amorphous In-Ga-Zn oxide (In:Ga:Zn = 3:2:1), 13 O atoms (those within 4 Å of the defect) at an O vacancy holding one H (charge +1; as H on metal; the missing O was bonded to 2 In, 1 Ga and 1 Zn; nearest metals Ga at 1.9 Å, Zn at 2.1 Å, In at 2.3 Å, In at 2.7 Å and In at 3.2 Å) | DFT (r2SCAN) (remark: not checked against measurements; a learned potential made the glass; without the cell's charged background, about 0.2 eV higher per unit of positive charge) | average O 1s XPS binding-energy shift (initial-state approximation, referenced to the same atoms without the defect): 0.13 eV
amorphous In-Zn oxide (In:Zn = 5:1), 12 non-hydroxyl O atoms (those within 4 Å of the defect) at interstitial H (charge +1; as a hydroxyl; nearest metals Zn at 2.5 Å, Zn at 2.5 Å, In at 2.7 Å, In at 2.7 Å and In at 2.8 Å) | DFT (r2SCAN) (remark: not checked against measurements; a learned potential made the glass; without the cell's charged background, about 0.2 eV higher per unit of positive charge) | average O 1s XPS binding-energy shift (initial-state approximation, referenced to the same atoms without the defect): -0.08 eV
amorphous ternary oxide containing indium and zinc in a mole ratio of 2 to 1, 12 O atoms (those within 4 Å of the defect) at an O vacancy (charge +2; the missing O was bonded to 3 In and 1 Zn; nearest metals In at 2.0 Å, Zn at 2.4 Å, In at 2.5 Å, In at 2.6 Å and Zn at 3.2 Å) | DFT (r2SCAN) (remark: not checked against measurements; a learned potential made the glass; without the cell's charged background, about 0.2 eV higher per unit of positive charge) | average O 1s XPS binding-energy shift (initial-state approximation, referenced to the same atoms without the defect): 0.10 eV
amorphous ternary oxide containing indium and gallium in a mole ratio of 1 to 5, 15 O atoms (those within 4 Å of the defect) at an O vacancy holding one H (charge -1; as H on metal; the missing O was bonded to 1 In and 2 Ga; nearest metals In at 1.8 Å, Ga at 2.0 Å, Ga at 2.2 Å, Ga at 3.3 Å and Ga at 3.5 Å) | DFT (r2SCAN) (remark: not checked against measurements; a learned potential made the glass; metals trap two of the electrons, and in HSE06 such forms are almost never as stable as charge +1; without the cell's charged background, about 0.2 eV higher per unit of positive charge) | average O 1s XPS binding-energy shift (initial-state approximation, referenced to the same atoms without the defect): 0.03 eV